Computed values

BEEF-vdW predicts that the neutral point defect Oᵢ in ordered Zr₀.₂₅Ti₀.₇₅Au (P4mm) (simulation box of 32 atoms) has a DOS near E_F (about ±0.4 eV) of 0.594 states/eV per atom. PBEsol gives Ta₂Mn₃Si (P6₃/mmc) a bulk modulus B of 256 GPa. HSE06 gives the (001) surface of Cd4HgO5 (I4/m) (7.1 Å film) an ionization energy of 5.47 eV. PBEsol+DMFT predicts that the point defect Hf_Ti in TiTa₂NiSi₄ (Pmm2) (substituted fraction x = 1/4) has a largest long-lived d-shell local moment in the paramagnetic state of 0.182 μ_B and a largest unscreened (instantaneous) d-shell local moment of 1.614 μ_B. r²SCAN+D3(BJ) gives the Ca₂Cu₂Ga(010) surface (C2/c) (thickness t = 11.1 Å) a vacuum work function of 3.13 eV. PBEsol gives the point defect Fe_Ni in Ba₃CaNi (R-3m) (substituted fraction x = 1/7) a DOS near E_F (about ±0.4 eV) of 0.940 states/eV per atom, a spin polarization near the Fermi level of -6.02 %, a total spin moment per cell of 1.774 μ_B and a largest local spin magnetic moment μ_spin of 2.388 μ_B. HSE06+D3(BJ) gives the point defect Pd_Cu in CuC₂N₃ (copper(I) dicyanamide) (Cmcm) (substituted fraction x = 1/6) (remark: doubtful) a calculated largest eigenvalue gap in the neighborhood of the Fermi level of 1.900 eV, a total spin moment per cell of 1 μ_B and a largest local spin magnetic moment μ_spin of 0.779 μ_B. BLYP predicts that the point defect In_Ir in Ti₃IrO (I4/mcm) (substituted fraction x = 1/8) has a DOS near E_F (about ±0.4 eV) of 0.904 states/eV per atom. PBEsol predicts that the neutral point defect Vac_Se (site 1 of 4) in ordered Cd₀.₇₅Hg₀.₂₅Se (Pm) (32 atoms per supercell, pure elements as reference) has a ΔE_f of 1.98 eV. PBEsol gives the Sc₃Ir₂Cu(110) surface (P4/mmm) (thickness t = 8.9 Å) a vacuum work function of 3.92 eV. BEEF-vdW predicts that the neutral point defect Mo_Te (site 1 of 3) in ordered MoS₀.₂₅SeTe₀.₇₅ (Cm) (24 atoms per supercell, pure elements as reference) (remark: doubtful: it includes the strain energy of another functional's geometry) has a ΔE_f of 3.67 eV. HSE06 predicts that the TiPtCuAl(110) surface (F-43m) (thickness t = 6.5 Å) has a vacuum work function of 4.45 eV. PBEsol predicts that the point defect O_F in CsInF₃ (R-3) (substituted fraction x = 1/18) has an a of 6.449 angstrom, a c lattice constant of 16.24 angstrom, an average nearest-neighbor distance at the doped site of 2.033 angstrom and a change in average atomic volume of -4.583 %. mBEEF predicts that the point defect Bi_Ti in NiAs-type titanium monoselenide (substituted fraction x = 1/18) (remark: doubtful: it includes the strain energy of another functional's geometry) has a substitution energy of 4.52 eV. PET-OMAD-S (machine-learned potential) predicts that the point defect Au_Zn in wurtzite zinc telluride (substituted fraction x = 1/18) has a substitution energy of 1.24 eV. LDA gives the ordered In₀.₆Al₀.₄P₀.₂As₀.₈(100) surface (Imm2) (thickness t = 8.3 Å) an ionization energy of 5.19 eV.